DFT results

r2SCAN predicts that a free-standing 2.88 nm thick (001) film of Al3Hf (I4/mmm, #139) (tI8 D0₂₂ lattice, 13 layers thick, both surfaces Al-terminated, at 300 K, conduction along [110]) (remark: not checked against measurements) has a ballistic Landauer conductance per width of 14.4 G₀/nm, a Sharvin conductance per unit area of 0.388 ×10¹⁵ S/m², a ratio of ballistic conductance per cross-sectional area to that of the bulk of 0.834 and an electrical conductivity normalized to the bulk value for the same constant relaxation time of 0.654. RPBE on rescaled r2SCAN geometries gives a free-standing 0.85 nm thick (110) film of AuAl2 (Fm-3m, #225) (4 atomic layers thick, [001] transport direction, T = 300 K) (remark: not checked against measurements) a ballistic Landauer conductance per unit width at μ − EF = -0.2 eV of 8.50 G₀/nm, a ballistic Landauer conductance per unit width at μ − EF = -0.1 eV of 8.30 G₀/nm, a ballistic Landauer conductance per unit width at μ − EF = +0.1 eV of 8.30 G₀/nm and a ballistic Landauer conductance per unit width at μ − EF = +0.2 eV of 7.79 G₀/nm.